Calculations on V_O + H near the interface of a-HfO2 on a-Al2O3 (1.9 Å from interface 1 on the amorphous Al2O3 side) with HISS (remark: one site in one model; a metastable level in HSE06; the passivant doesn't stay bonded at the defect; the same calculation in HSE06 missed its lab check) yield a (+3/+2) charge transition level above the VBM of amorphous HfO2 of 5.36 eV and a (+2/+1) charge transition level above the VBM of amorphous HfO2 of 1.67 eV.

Calculations on V_O + N near the interface of a-HfO2 on a-SiO2 (5.5 Å from interface 1 on the amorphous HfO2 side) with HSE06 (remark: one site in one model; a metastable level; includes a wider rearrangement of the stack; this method missed its lab check) yield a (+2/+1) charge transition level above the VBM of amorphous HfO2 of 2.31 eV.